* Sn3GeO8 (Immm, orthorhombic), Mg_i: the study of a defect (r2SCAN, against HSE06's band edges) defect's formation energy in mid-gap, under the growth that favours it -0.14 eV, interstitial's formation energy in mid-gap, from its element -3.71 eV
* MgBeSe2 (I-42d), Au on Mg's site: the study of a defect (r2SCAN, against HSE06's band edges, with one trapped carrier's self-interaction removed) defect's formation energy in mid-gap, under the growth that favours it 0.52 eV
* WYN3 (C2/c, monoclinic), Ta_W: the study of a defect (r2SCAN, against HSE06's band edges) defect's formation energy in mid-gap, under the growth that favours it 1.12 eV
* Al2SiTe (I-42d, tetragonal), Rh_i: the study of a defect (r2SCAN, against HSE06's band edges) defect's formation energy in mid-gap, under the growth that favours it 3.54 eV, interstitial's formation energy in mid-gap, from its element 0.69 eV
* BiSbTe3 (R3m), interstitial S: the study of a defect (r2SCAN+rVV10, against HSE06's band edges) defect's formation energy in mid-gap, under the growth that favours it 1.21 eV, interstitial's formation energy in mid-gap, from its element 0.85 eV
* AlIn3O6 (R-3, rhombohedral), Ag_i: the study of a defect (r2SCAN, against HSE06's band edges) defect's formation energy in mid-gap, under the growth that favours it 3.56 eV, interstitial's formation energy in mid-gap, from its element 3.56 eV
* AgMg2GaTe4 (I-42m), Mn on Ga's site: the study of a defect (r2SCAN+rVV10, against HSE06's band edges) defect's formation energy in mid-gap, under the growth that favours it 0.09 eV
* InAlO3 (P63/mmc), interstitial Mn: the study of a defect (r2SCAN, against HSE06's band edges) defect's formation energy in mid-gap, under the growth that favours it 2.86 eV, interstitial's formation energy in mid-gap, from its element 1.93 eV
* sillenite bismuth silicon oxide, Mg_Bi: the study of a defect (r2SCAN, against HSE06's band edges) defect's formation energy in mid-gap, under the growth that favours it 1.10 eV
* In2CuAsS2 (I-4m2, tetragonal), Co_i: the study of a defect (r2SCAN, against HSE06's band edges) defect's formation energy in mid-gap, under the growth that favours it 1.43 eV, interstitial's formation energy in mid-gap, from its element 1.43 eV
* SnBeAsP (Cc, monoclinic), Bi_Sn: the study of a defect (r2SCAN, against HSE06's band edges) defect's formation energy in mid-gap, under the growth that favours it 1.56 eV
* Al4Sb3As (P-43m, cubic), Zn_Al: the study of a defect (r2SCAN+rVV10, against HSE06's band edges) defect's formation energy in mid-gap, under the growth that favours it 0.12 eV
* GaCuTeSe (I212121, orthorhombic), Mo_Cu: the study of a defect (r2SCAN+rVV10, against HSE06's band edges) defect's formation energy in mid-gap, under the growth that favours it 3.21 eV
* Nb2SrO4 (Pbcm, orthorhombic), La_Sr: the study of a defect (r2SCAN, against HSE06's band edges) defect's formation energy in mid-gap, under the growth that favours it 0.95 eV
* cadmoselite (cadmium(II) selenide), Na_i: the study of a defect (r2SCAN, against HSE06's band edges) defect's formation energy in mid-gap, under the growth that favours it -0.31 eV, interstitial's formation energy in mid-gap, from its element -1.53 eV
* Cu2Nb8O21 (C2/m), interstitial H: the study of a defect (r2SCAN, against HSE06's band edges, with one trapped carrier's self-interaction removed) defect's formation energy in mid-gap, under the growth that favours it 0.86 eV
* KSO2Br (Pmmn), B on S's site: the study of a defect (r2SCAN+rVV10, against HSE06's band edges, with one trapped carrier's self-interaction removed) defect's formation energy in mid-gap, under the growth that favours it 1.92 eV
* scandium sesquiselenide (Fddd, orthorhombic), F_i: the study of a defect (r2SCAN, against HSE06's band edges) defect's formation energy in mid-gap, under the growth that favours it 1.93 eV, interstitial's formation energy in mid-gap, from its element -2.11 eV
* Sr12Al14O33 (I-4), Zn on Al's site: the study of a defect (r2SCAN, against HSE06's band edges, with one trapped carrier's self-interaction removed) defect's formation energy in mid-gap, under the growth that favours it -0.48 eV
* Ti7Zr5O24 (Pc, monoclinic), Ta_Ti: the study of a defect (r2SCAN, against HSE06's band edges, with one trapped carrier's self-interaction removed) defect's formation energy in mid-gap, under the growth that favours it -1.14 eV
* Cd5Se4S (P3m1), As on Se's site: the study of a defect (r2SCAN+rVV10, against HSE06's band edges, with one trapped carrier's self-interaction removed) defect's formation energy in mid-gap, under the growth that favours it 1.03 eV
* AgGeSiP3 (Cm), interstitial Fe: the study of a defect (r2SCAN, against HSE06's band edges) defect's formation energy in mid-gap, under the growth that favours it 2.92 eV
* sinoite (disilicon dinitride oxide), C_i: the study of a defect (r2SCAN, against HSE06's band edges) defect's formation energy in mid-gap, under the growth that favours it 4.73 eV, interstitial's formation energy in mid-gap, from its element 4.73 eV
* In2ZnGeN4 (I-42m, tetragonal), Fe_Ge: the study of a defect (r2SCAN, against HSE06's band edges) defect's formation energy in mid-gap, under the growth that favours it 0.92 eV
* ilmenite-type CuVO3 (R-3), Sc on V's site: the study of a defect (r2SCAN, against HSE06's band edges) defect's formation energy in mid-gap, under the growth that favours it 1.65 eV
* SrSbSe2F (P4/nmm, tetragonal), Be_i: the study of a defect (r2SCAN+rVV10, against HSE06's band edges) defect's formation energy in mid-gap, under the growth that favours it 0.93 eV, interstitial's formation energy in mid-gap, from its element -1.45 eV
* lime (calcia), Li_i: the study of a defect (r2SCAN, against HSE06's band edges) defect's formation energy in mid-gap, under the growth that favours it 0.68 eV, interstitial's formation energy in mid-gap, from its element 0.68 eV
* ZnCd2S3 (Imm2, orthorhombic), Cu_Zn: the study of a defect (r2SCAN, against HSE06's band edges) defect's formation energy in mid-gap, under the growth that favours it 0.55 eV
* MgCa2O3 (P-3m1, trigonal), Mg_Ca: the study of a defect (r2SCAN, against HSE06's band edges, with one trapped carrier's self-interaction removed) defect's formation energy in mid-gap, under the growth that favours it 0.27 eV
* M'-lutetium orthotantalate, Sr_Lu: the study of a defect (r2SCAN, against HSE06's band edges, with one trapped carrier's self-interaction removed) defect's formation energy in mid-gap, under the growth that favours it 0.49 eV
* MgBaO2 (P3121, trigonal), H_i: the study of a defect (r2SCAN, against HSE06's band edges) defect's formation energy in mid-gap, under the growth that favours it 0.87 eV
* Bi2Si2O7 (C2/m, monoclinic), O_i: the study of a defect (r2SCAN, against HSE06's band edges) defect's formation energy in mid-gap, under the growth that favours it 0.94 eV, interstitial's formation energy in mid-gap, from its element -0.16 eV